Simulation summary

formula, symmetry, system, theory, remark, configurational energy relative to the ordered Cm structure containing 44% unlike pairs [meV/atom]
InGa2Sb3, "Cm, #8", -, LAK, doubtful: it includes the strain energy of another functional's geometry, 1.250
Ga3PAs2, "Cm, #8", -, SCAN, doubtful: it includes the strain energy of another functional's geometry, 0.540
CdZn2Te3, "Cm, #8", "Cm-type order, 50% pairs of dissimilar atoms", DFT-PBEsol, doubtful: it includes the strain energy of another functional's geometry, -6.484
Ga2AlAs3, "Cm, #8", -, DFT-PBEsol, doubtful: it includes the strain energy of another functional's geometry, -0.703
GaAlP2, "Cm, #8", "Cm-type order, 56% pairs of dissimilar atoms", LAK, doubtful: it includes the strain energy of another functional's geometry, 0.307
AlGaAs2, "Cm, #8", -, GFN1-xTB (tight binding), -, -2.040